First-principles data

- ScZn2Ga3 (P4mm): r2SCAN, for the best-conducting or the mean polarisation (remark: above a zero of ε1 at 0.96 eV that is too damped to count) energy of the lowest plasmon for the best-conducting or the mean polarisation 14.20 eV
- Ba2Zr2O5 (P4/mmm): r2SCAN, for the best-conducting or the mean polarisation (remark: above a zero of ε1 at 0.65 eV that is too damped to count) energy of the lowest plasmon for the best-conducting or the mean polarisation 2.66 eV
- AuSb$_2$ (Pa$\bar{3}$): r2SCAN, for the best-conducting or the mean polarisation energy of the lowest plasmon for the best-conducting or the mean polarisation 15.27 eV
- Ca$_3$Hg$_2$ (P4/mbm): r2SCAN, for the best-conducting or the mean polarisation energy of the lowest plasmon for the best-conducting or the mean polarisation 4.03 eV
- Hg$_3$Ge (R$\bar{3}$m), wavelength: 633, thickness: 10: PBE, for the best-conducting or the mean polarisation energy of the lowest plasmon for the best-conducting or the mean polarisation 9.05 eV
- Na$_3$Pt$_4$B$_2$ (Amm2), wavelength: 633, thickness: 10: PBEsol, for the best-conducting or the mean polarisation energy of the lowest plasmon for the best-conducting or the mean polarisation 0.79 eV
- Ba$_4$PtCd$_3$ (Im$\bar{3}$m): r2SCAN+rVV10, for the best-conducting or the mean polarisation energy of the lowest plasmon for the best-conducting or the mean polarisation 8.11 eV
- rutile IrO$_2$, wavelength: 633, thickness: 200: PBEsol, for the best-conducting or the mean polarisation (remark: above a zero of ε1 at 1.67 eV that is too damped to count) energy of the lowest plasmon for the best-conducting or the mean polarisation 8.36 eV
- HfMo2B3 (Cmcm): r2SCAN, for the best-conducting or the mean polarisation (remark: above a zero of ε1 at 1.23 eV that is too damped to count) energy of the lowest plasmon for the best-conducting or the mean polarisation 23.89 eV
- MgInN (P$\bar{3}$m1): r2SCAN+rVV10, for the best-conducting or the mean polarisation energy of the lowest plasmon for the best-conducting or the mean polarisation 8.91 eV
- BaCu$_2$Ge$_2$ (I4/mmm): r2SCAN, for the best-conducting or the mean polarisation energy of the lowest plasmon for the best-conducting or the mean polarisation 10.57 eV
- CaZnC$_3$ (P6/mmm), wavelength: 532, thickness: 10: PBEsol, for the best-conducting or the mean polarisation energy of the lowest plasmon for the best-conducting or the mean polarisation 7.23 eV
- Ta$_2$W$_2$Al$_{11}$ (C2/m), wavelength: 633, thickness: 10: r2SCAN, for the best-conducting or the mean polarisation energy of the lowest plasmon for the best-conducting or the mean polarisation 18.59 eV
- Ca$_2$Zr$_2$S$_5$ (P$\bar{3}$m1), wavelength: 633, thickness: 10: PBE, for the best-conducting or the mean polarisation energy of the lowest plasmon for the best-conducting or the mean polarisation 11.43 eV
- Li$_2$Cd$_2$Zn (R$\bar{3}$m): r2SCAN, for the best-conducting or the mean polarisation energy of the lowest plasmon for the best-conducting or the mean polarisation 9.38 eV
- TlSb (Fm-3m), wavelength: 633, thickness: 10: r2SCAN, for the best-conducting or the mean polarisation energy of the lowest plasmon for the best-conducting or the mean polarisation 12.98 eV